- Cs₂FeNiC₆N₆ (space group Fm3̄m), neutral vacant Cs site (VCs), 32-site supercell: PBEsol+DMFT largest lasting moment of a d shell in the paramagnet 1.711 μB, largest instantaneous moment of a d shell 1.795 μB
- Ta₂RuRhCo₂Al₂ (space group P4̄m2): PBEsol+DMFT largest lasting moment of a d shell in the paramagnet 0.691 μB, largest instantaneous moment of a d shell 1.513 μB, mass enhancement of the quasiparticles 1.947
- Fe₃CoP₄ (space group Pm): PBEsol+DMFT largest lasting moment of a d shell in the paramagnet 0.299 μB, largest instantaneous moment of a d shell 1.630 μB
- YMn2Al2C (space group P4/mmm), neutral Al vacancy, 24-atom cell: PBEsol+DMFT largest lasting moment of a d shell in the paramagnet 1.385 μB, largest instantaneous moment of a d shell 2.333 μB